{"compound": "free-standing (0001) film of hexagonal La2O3, space group P-3m1, 4 cation layers thick", "system": "indexed on a 3.9 × 3.9 × 6.1 Å cell, 2×2 supercell, 3 O per face each replaced by 2 F, per 53 Å² cell", "method": "r2SCAN+rVV10", "remark": "not checked against measurements; the film left that phase as it relaxed, and what it became depends on the search; the phase may yet survive in DFT", "half the slab's total excess 2D stress along the 7.86 Å lattice vector (tensile positive) [N/m]": -0.41, "half the slab's total excess 2D stress perpendicular to the 7.86 Å lattice vector (tensile positive) [N/m]": -0.41, "per-face excess shear stress magnitude along the 7.86 Å cell vector [N/m]": 0.00}